When the (11$\bar{2}$0) face of YTaN$_2$ (P6$_3$/mmc, no. 194) (d$_{slab}$ = 7.9 Å) is calculated with DFT-PBEsol, the surface energy per unit area is 2.57 J m-2.

When the (010) face of SrCF (C2/m, no. 12) (d$_{slab}$ = 6.1 Å) is calculated with DFT (LDA), the surface energy per unit area is 0.92 J m-2.

We ran EAM (force field) on the (110) face of FeCo$_2$Ni$_2$ (I4mm, no. 107) (d$_{slab}$ = 7.0 Å) and found that its surface energy per unit area is 1.90 J m-2.

When the (010) face of Ba$_4$PI$_5$ (C2/m, no. 12) (d$_{slab}$ = 9.7 Å) is calculated with PET-OMAD-S (machine-learned potential), the surface energy per unit area is 0.29 J m-2.

When the (110) face of Ti$_2$Ga$_3$ (P4/m, no. 83) (d$_{slab}$ = 13.2 Å) is calculated with DFT-HSE06 (remark: doubtful: it includes the strain energy of another functional's geometry), the surface energy per unit area is 2.19 J m-2.

We ran DFT-r2SCAN on the (10$\bar{1}$0) face of Y$_2$RhGa$_3$ (P6$_3$/mmc, no. 194) (d$_{slab}$ = 14.2 Å) and found that its surface energy per unit area is 1.13 J m-2.

We ran HISS on the (100) surface of La4Cu2O (I4/mmm) (4.9 Å film) (remark: doubtful: it includes the strain energy of another functional's geometry) and found that its surface energy per unit area is 0.86 J m-2.

We ran sX-LDA on the (11$\bar{2}$0) face of LiN$_3$ (lithium azide) (R$\bar{3}$m, no. 166) (d$_{slab}$ = 6.5 Å) (remark: doubtful: it includes the strain energy of another functional's geometry) and found that its surface energy per unit area is 0.19 J m-2.

We ran DFT-r2SCAN on the (001) face of V$_4$Rh (C2/m, no. 12) (d$_{slab}$ = 13.1 Å) and found that its surface energy per unit area is 3.01 J m-2.

When the (100) face of LaPtRhGe$_2$ (P4/nmm, no. 129) (d$_{slab}$ = 8.5 Å) is calculated with MACE-MPA-0 (machine-learned potential), the surface energy per unit area is 1.04 J m-2.

When the (110) face of Pb$_3$SnS$_2$Se$_2$ (P4/mmm, no. 123) (d$_{slab}$ = 6.0 Å) is calculated with DFT-PBEsol, the surface energy per unit area is 0.17 J m-2.

We ran DFT-HSE06 on the (110) surface of Sr2Rh (Fm-3m) (10.2 Å film) (remark: doubtful: it includes the strain energy of another functional's geometry) and found that its surface energy per unit area is 0.53 J m-2.